Simulation summary

Within HISS, Bi on Ga's site in β-Ga2O3 (space group C2/m) (on the Ga site with 6 O neighbours at a mean 2.00 Å, net spin 0 μB at charge +2 and 1 μB at charge +1) (remark: from an extrapolated curve; such barriers missed their lab check, and real ones can be far lower) is found to have a classical capture barrier from the configuration-coordinate curves (electron capture at charge +2) of 0.31 eV.
Within DFT (r2SCAN), the point defect Cd_In in bixbyite In₂O₃ (space group Ia3̄, cubic) (In site type: 6 × O at mean 2.19 Å, spin polarization 2 μB at q = +1 and 1 μB at q = 0) (remark: the same atoms are lower as another defect; the host also self-traps holes; from an extrapolated curve; such barriers missed their lab check, and real ones can be far lower) is found to have a classical capture barrier from the configuration-coordinate curves (hole capture at charge 0) of 0.08 eV and a Marcus capture barrier (hole capture at charge 0) of 0.09 eV.
The (Cuᵢ + C_O) complex in alpha-quartz SiO₂ (space group P3₂21, trigonal) (total magnetic moment 1 μB for q = -2 and 0 μB for q = -3, metastable configuration at q = -2) was studied in HISS (remark: one charge is never the lowest (negative U); an unsure charge correction; such barriers missed their lab check, and real ones can be far lower), where its classical capture barrier from the configuration-coordinate curves (electron capture at charge -2) equals 0.24 eV and its Marcus capture barrier (electron capture at charge -2) equals 0.25 eV.
The point defect Zn_Hf in HfZrO₄ (space group Pc, monoclinic) (spin state with total moment 0 μB for defect charge 0 and 1 μB for defect charge -1) was studied in HISS (remark: a lower electronic state was found; one charge is never the lowest (negative U); one vibration describes it poorly; from an extrapolated curve; such barriers missed their lab check, and real ones can be far lower), where its classical capture barrier from the configuration-coordinate curves (electron capture at charge 0) equals 0.05 eV and its Marcus capture barrier (electron capture at charge 0) equals 0.00 eV.
Within DFT (r2SCAN), the (v_Si + Sc_Si) complex in 4H-SiC (Si(h) and Si(k) sites, total magnetization 3 μ_B (q = -2) and 2 μ_B (q = -3)) (remark: the same atoms are lower as another defect; the spin is unsure; the pair isn't bound at some charges; such barriers missed their lab check, and real ones can be far lower) is found to have a classical capture barrier from the configuration-coordinate curves (electron capture at charge -2) of 0.00 eV, a Marcus capture barrier (electron capture at charge -2) of 0.00 eV and a Marcus capture barrier (hole capture at charge -3) of 2.44 eV.
Within hybrid DFT (HSE06), Al on Ga's site next to interstitial O in InGaZnO4 (space group P2/m) (with its cations ordered, net spin 1 μB at charge +1 and 0 μB at charge 0) (remark: such barriers missed their lab check, and real ones can be far lower) is found to have a classical capture barrier from the configuration-coordinate curves (electron capture at charge +1) of 0.09 eV.
Li on Ga's site next to Zn on Ga's site in wurtzite GaN (space group P63mc) (net spin 1 μB at charge -2 and 0 μB at charge -3) was studied in DD-r²SCAN (remark: the pair isn't bound at some charges; such barriers missed their lab check, and real ones can be far lower), where its classical capture barrier from the configuration-coordinate curves (electron capture at charge -2) equals 0.13 eV, its Marcus capture barrier (electron capture at charge -2) equals 0.16 eV and its Marcus capture barrier (hole capture at charge -3) equals 0.89 eV.
Within DFT (r2SCAN), the point defect Nᵢ in sapphire (Al₂O₃) (spin state with total moment 0 μB for defect charge +3 and 1 μB for defect charge +2) (remark: the same atoms are lower as another defect; a lower electronic state was found; the carrier changes its orbital on the way; such barriers missed their lab check, and real ones can be far lower) is found to have a classical capture barrier from the configuration-coordinate curves (hole capture at charge +2) of 0.42 eV.